DFT results

- InW3Re3S8 in R3: r2SCAN+rVV10 cell volume per atom 18.7 Å^3/atom
- Cs2K2MgIn2As4 in Pccm: r2SCAN+rVV10 cell volume per atom 32.8 Å^3/atom
- Hf2TaGe2 in P4/mbm: r²SCAN cell volume per atom 17.9 Å^3/atom
- CdBeSiTe4 in I-4: r2SCAN+rVV10 cell volume per atom 29.8 Å^3/atom
- Ag2HgSiTe2Se2 in C2: r2SCAN+rVV10 cell volume per atom 27.6 Å^3/atom
- LiAgCdAl2S5 in C222: r2SCAN+rVV10 cell volume per atom 21.2 Å^3/atom
- ZnWN2 in P63mc: r²SCAN cell volume per atom 10.6 Å^3/atom
- Li13Zn4N7 in R3m: r²SCAN cell volume per atom 10.1 Å^3/atom
- MgFeO2 in Pmma: r2SCAN+U cell volume per atom 9.8 Å^3/atom
- Zn(SH)2 in Fdd2: r²SCAN cell volume per atom 16.8 Å^3/atom
- NaMo3Si6N12 in P-62m: r2SCAN+rVV10 cell volume per atom 11.1 Å^3/atom
- RbHf3N4 in P63mc: r²SCAN cell volume per atom 13.8 Å^3/atom
- NaAlSi2As4 in I-4: r²SCAN cell volume per atom 23.2 Å^3/atom
- LuYAl2O6 in Pmn21: r²SCAN cell volume per atom 10.1 Å^3/atom
- skutterudite Co2Ge3S3 in R-3: r²SCAN cell volume per atom 16.0 Å^3/atom
- SnMo3O8 in P3m1: HSE06 cell volume per atom 11.2 Å^3/atom